Simulation summary

- TiSi [Pnma], Ir on Ti's site, rich limits set by the pure elements or spontaneous vacancies, ignoring other compounds: PBEsol on r²SCAN geometries (remark: not checked against measurements) Ir impurity formation energy in the Ti-rich limit, referenced to bulk Ir 1.79 eV, Ir impurity formation energy in the Si-rich limit, referenced to bulk Ir 0.08 eV